We ran r2SCAN on the (110) zinc-blende AlAs surface and found that its surface formation energy is 0.86 J m⁻².
When chalcopyrite MgSiP2 [I-42d] is calculated with AFQMC on cohesion (with the RPA's size correction), the AFQMC cohesive energy is 3.86 eV/atom and the fraction of the cohesive energy due to electron correlation is 42 %.